First-principles data

HSE06 + SOC gives negative charge carriers (e⁻) in CuC3N3H4Br (P-1) a highest power factor over relaxation time (300 K) of 13 ×10¹⁰ W/(m K² s), a highest power factor over relaxation time (600 K) of 17 ×10¹⁰ W/(m K² s) and a highest power factor over relaxation time (900 K) of 18 ×10¹⁰ W/(m K² s).
r2SCAN and r2SCAN+rVV10 gives the cesium bismuth oxide Cs3BiO3 (P213) a largest Pockels coefficient of 0.27 pm/V, a largest n3r of 1.66 pm/V, a largest n3r over the permittivity along the field of 0.20 pm/V and a refractive index of 1.84.
r2SCAN gives the yttrium aluminum titanium oxide YAlTiO5 (Pbam) (temp. 300 K) a lattice thermal conductivity within one 100 nm grain (a) of 3.9 W/(m K), a lattice thermal conductivity within one 100 nm grain (b) of 5.7 W/(m K) and a lattice thermal conductivity within one 100 nm grain (c) of 5.5 W/(m K).
HSE06 + SOC gives the silver bismuth zirconium sulfide AgBiZrS4 (Imma) a undoped carriers of each sign (900 K) of 2.4e+16 per cm³.
r2SCAN predicts that the strontium platinum tungsten oxide SrPtWO6 (P312) (temp. 600 K) has a frequency below which heat is carried (50%) of 54 cm-1 and a frequency below which heat is carried (90%) of 145 cm-1.
r2SCAN gives the barium lanthanum telluride BaLa2Te3 (P-3m1) an electron phonon coupling lambda of 0.31, a three lowest branches share of lambda of 21 %, a superconducting temperature of 0.00 K, a superconducting temperature anisotropic of 0.00 K, a Sommerfeld coefficient with phonon enhancement of 9.4 mJ/(K² mol of formula units) and a states of both spins at Fermi level of 0.51 per eV per atom.
r2SCAN predicts that magnesium metasilicate post-perovskite (Cmcm) has a rms displacement at 298 K (Mg, a) of 0.062 Å, a rms displacement at 298 K (Mg, b) of 0.067 Å, a rms displacement at 298 K (Mg, c) of 0.100 Å, a rms displacement at 298 K (Si, a) of 0.049 Å, a rms displacement at 298 K (Si, b) of 0.052 Å and a rms displacement at 298 K (Si, c) of 0.051 Å.
r2SCAN+rVV10 predicts that the barium silver antimonide Ba2AgSb (Fm-3m) has an isochoric specific heat at 298 K of 0.196 J/(g K).